Formula  Space group  Theory  Calculated band gap in the presence of spin-orbit coupling [eV]
HfPd7Ge2  I4/mmm  r²SCAN  0.00